DFT results

r2SCAN gives tetragonal YCo$_{2}$Ge$_{2}$(1 0 0) (space group P4/nmm) (6.0 Å film) a mean nearest-neighbour (NN) spacing of 2.426 Å, a film thickness measured between the outermost atomic centers of 4.371 Å and a shortest interatomic contact of 2.242 Å.
r2SCAN predicts that orthorhombic CrCo(0 0 1) (space group Pmma) (8.6 Å film) has a mean nearest-neighbour (NN) spacing of 2.379 Å, a film thickness measured between the outermost atomic centers of 6.883 Å and a shortest interatomic contact of 2.346 Å.
HSE06 gives the (110) surface of Lu2Zr2O7 (space group C2/m) (10.9 Å film) a mean nearest-neighbour (NN) spacing of 1.999 Å, a film thickness measured between the outermost atomic centers of 9.992 Å and a shortest interatomic contact of 1.928 Å.
HSE06 predicts that the (010) surface of SrScCuTe3 (space group P21/m) (10.5 Å film) has a mean nearest-neighbour (NN) spacing of 2.777 Å, a film thickness measured between the outermost atomic centers of 9.888 Å and a shortest interatomic contact of 2.537 Å.
r2SCAN gives the (100) surface of Cu2SnTe3 (space group Imm2) (8.6 Å film) a mean nearest-neighbour (NN) spacing of 2.569 Å, a film thickness measured between the outermost atomic centers of 6.990 Å and a shortest interatomic contact of 2.508 Å.
r2SCAN gives the (100) surface of MoPd7 (space group I4/mmm) (9.7 Å film) a mean nearest-neighbour (NN) spacing of 2.668 Å, a film thickness measured between the outermost atomic centers of 7.942 Å and a shortest interatomic contact of 2.584 Å.
r2SCAN gives orthorhombic TiRu$_{3}$P$_{2}$(0 1 0) (space group Pmc2$_{1}$) (13.6 Å film) a mean nearest-neighbour (NN) spacing of 2.330 Å, a film thickness measured between the outermost atomic centers of 12.00 Å and a shortest interatomic contact of 2.215 Å.
r2SCAN predicts that the (110) surface of Zr3TaSi2 (space group Fmm2) (9.0 Å film) has a mean nearest-neighbour (NN) spacing of 2.685 Å, a film thickness measured between the outermost atomic centers of 7.807 Å and a shortest interatomic contact of 2.558 Å.
r2SCAN predicts that orthorhombic HfPt$_{3}$Pd$_{4}$(0 1 0) (space group Immm) (8.0 Å film) has a mean nearest-neighbour (NN) spacing of 2.711 Å, a film thickness measured between the outermost atomic centers of 6.083 Å and a shortest interatomic contact of 2.664 Å.
PBEsol predicts that monoclinic SrAuSbSe$_{3}$(0 1 0) (space group P2$_{1}$/m) (8.0 Å film) has a mean nearest-neighbour (NN) spacing of 2.612 Å, a film thickness measured between the outermost atomic centers of 7.285 Å and a shortest interatomic contact of 2.419 Å.
r2SCAN gives the (110) surface of CaIr2Sn2 (space group P4/nmm) (4.4 Å film) a mean nearest-neighbour (NN) spacing of 2.670 Å, a film thickness measured between the outermost atomic centers of 3.660 Å and a shortest interatomic contact of 2.442 Å.
PBEsol gives AuCu3-type UAl$_{3}$(1 1 1) (9.7 Å film) (remark: not the ground state; doubtful) a mean nearest-neighbour (NN) spacing of 2.881 Å, a film thickness measured between the outermost atomic centers of 7.178 Å and a shortest interatomic contact of 2.795 Å.
r2SCAN predicts that tetragonal Fe$_{2}$Al(1 1 0) (space group I4$_{1}$/amd) (6.3 Å film) has a mean nearest-neighbour (NN) spacing of 2.475 Å, a film thickness measured between the outermost atomic centers of 5.308 Å and a shortest interatomic contact of 2.396 Å.
r2SCAN gives the (10-10) surface of Sc6MoAs2 (space group P-62m) (6.3 Å film) a mean nearest-neighbour (NN) spacing of 2.729 Å, a film thickness measured between the outermost atomic centers of 4.689 Å and a shortest interatomic contact of 2.648 Å.
r2SCAN predicts that the (010) surface of Rb2PdPtO4 (space group Amm2) (12.1 Å film) has a mean nearest-neighbour (NN) spacing of 2.164 Å, a film thickness measured between the outermost atomic centers of 9.450 Å and a shortest interatomic contact of 1.947 Å.
r2SCAN gives rhombohedral TaMo$_{6}$(11-20) (space group R-3) (11.8 Å film) a mean nearest-neighbour (NN) spacing of 2.634 Å, a film thickness measured between the outermost atomic centers of 10.66 Å and a shortest interatomic contact of 2.598 Å.
PBEsol gives tetragonal Sc$_{3}$RhCo$_{2}$(1 0 1) (space group P4/mmm) (8.9 Å film) a mean nearest-neighbour (NN) spacing of 2.569 Å, a film thickness measured between the outermost atomic centers of 7.688 Å and a shortest interatomic contact of 2.438 Å.
r2SCAN predicts that monoclinic Sc$_{4}$CN(0 1 0) (space group C2/m) (4.9 Å film) has a mean nearest-neighbour (NN) spacing of 2.117 Å, a film thickness measured between the outermost atomic centers of 3.432 Å and a shortest interatomic contact of 2.024 Å.
PBEsol predicts that tetragonal UCuBi$_{2}$(1 0 0) (space group P4/nmm) (4.5 Å film) (remark: not the ground state) has a mean nearest-neighbour (NN) spacing of 2.780 Å, a film thickness measured between the outermost atomic centers of 3.697 Å and a shortest interatomic contact of 2.724 Å.
r2SCAN predicts that monoclinic Ca$_{5}$Au$_{2}$(0 0 1) (space group C2/c) (3.8 Å film) has a mean nearest-neighbour (NN) spacing of 2.939 Å, a film thickness measured between the outermost atomic centers of 3.455 Å and a shortest interatomic contact of 2.904 Å.
r2SCAN gives the (0001) surface of MgIr2Sn2 (space group P-3m1) (10.8 Å film) a mean nearest-neighbour (NN) spacing of 2.695 Å, a film thickness measured between the outermost atomic centers of 9.019 Å and a shortest interatomic contact of 2.666 Å.
HSE06 predicts that monoclinic ScCuSSe(1 1 0) (space group C2/m) (10.7 Å film) has a mean nearest-neighbour (NN) spacing of 2.356 Å, a film thickness measured between the outermost atomic centers of 10.02 Å and a shortest interatomic contact of 2.254 Å.
r2SCAN predicts that the (100) surface of MgPdGa (space group Pnma) (8.7 Å film) has a mean nearest-neighbour (NN) spacing of 2.616 Å, a film thickness measured between the outermost atomic centers of 7.821 Å and a shortest interatomic contact of 2.489 Å.
PBEsol predicts that orthorhombic Ni$_{5}$Sn(1 0 0) (space group Cmmm) (3.7 Å film) has a mean nearest-neighbour (NN) spacing of 2.399 Å, a film thickness measured between the outermost atomic centers of 2.873 Å and a shortest interatomic contact of 2.337 Å.